Computed values

Li$_{2}$TlI$_{3}$ [P-4m2], at p = 2 GPa | HSE06 | calculated bandgap energy: 3.5 eV
NbRhPb [F-43m] | vdW-DF-cx | volume: 20 Å³ per atom
La$_{4}$PAsSb$_{2}$ [P2/m], +1% axial strain in the [001] direction | optB88-vdW | DOS within ~0.2 eV of E$_{F}$: 0.117 states/eV per atom
B$_{2}$NP [R3m], under biaxial strain of +4.5% in the (10-10) plane | GFN1-xTB (tight binding) | calculated minimum direct energy gap: 0.234 eV
CaSn$_{2}$Ge$_{2}$ [C2/m] | r²SCAN | DOS within ~0.4 eV of E$_{F}$: 0.265 states/eV per atom | largest normal-mode wavenumber at the simulation cell's Brillouin-zone center: 175.9 1/cm
CsKNa$_{2}$Te$_{2}$ [P4mm], (110) in-plane biaxial strain of +2.4%, no out-of-plane cell relaxation | r²SCAN | calculated bandgap energy: 2.3 eV
rubidium tellurate (Rb$_{2}$TeO$_{4}$) [I4/mmm] | SevenNet-l3i5 (machine-learned potential) | lowest zone-centre optic mode frequency (negative when imaginary): 85.36 1/cm
Zr$_{3}$SeS$_{5}$ [R3], (0001) in-plane biaxial strain of +1%, no out-of-plane cell relaxation | rVV10 (remark: without LO-TO splitting) | ω$_{max}$(Γ): 298 1/cm
BaLaBS$_{4}$ [C2/m] | SevenNet-0 (machine-learned potential) | E$_{form}$: -1.6 eV per atom
TaRhNiLi [I-4m2], constrained to the TaRhNiCu lattice | r2SCAN+rVV10 | DOS within ~0.2 eV of E$_{F}$: 0.513 states/eV per atom | Fermi velocity averaged over the Fermi surface: 4.544 10⁵ m/s | largest single-site spin moment (m$_{max}$): 0.000 μB
HfSc$_{2}$B$_{6}$ [P6/mmm] | MS2 | DOS within ~0.2 eV of E$_{F}$: 0.225 states/eV per atom
K$_{2}$HfTaO$_{6}$ [Fm-3m] | HSE06 | E$_{form}$: -2.6 eV per atom